Calculated properties

We ran G0W0@ωB97X-D3(BJ)//ωB97X-D3(BJ) on gaseous SiCl3(NCO) (name: trichloro(isocyanato)silane) (remark: not checked against measurements) and found that its BE of occupied level 10 (levels counted from the highest, degeneracies grouped) is 20.8 eV, its BE of occupied level 11 (levels counted from the highest, degeneracies grouped) is 25.9 eV, its BE of occupied level 12 (levels counted from the highest, degeneracies grouped) is 26.8 eV, its BE of occupied level 13 (levels counted from the highest, degeneracies grouped) is 29.9 eV and its BE of occupied level 14 (levels counted from the highest, degeneracies grouped) is 34.9 eV.